First-principles data

We ran r2SCAN+rVV10 on the reaction Ru(dmbd)(CO)2* + H2 → Ru(dmbd)(CO)2(H2) (which leaves the surface) on wurtzite CoO(0001) with 5.7 bridging OH per nm² (a model of cobalt's native oxide), carrying the product of Ru(dmbd)(CO)3 → Ru(dmbd)(CO)2* + CO (1.40 nm² cell) and found that its dTS(Ru–H) of the bond formed in the reaction is 2.08 Å, its Ru–O separation at the saddle point for the bond that breaks is 3.02 Å, its lower bound on the magnitude of the imaginary vibrational frequency at the transition state is 276 cm⁻¹ and its ZPE correction to the transition-state energy, relative to the separated reactants is 0.11 eV.